Fe-Ni compound Fe2Ni7 [P-31m] by r²SCAN+DMFT at 600 K with a fixed double counting, paramagnetic, with an assumed rate for phonons => ρ_DMFT(600 K) 54 μΩ cm, Seebeck coefficient S at T = 600 K from dynamical mean-field theory 19.3 uV/K
VFe14Ge [Cmmm] by r²SCAN+DMFT at 600 K with a fixed double counting, paramagnetic, with an assumed rate for phonons => ρ_DMFT(600 K) 101 μΩ cm, thermopower S (DMFT, PM phase, 600 K) 0.0 uV/K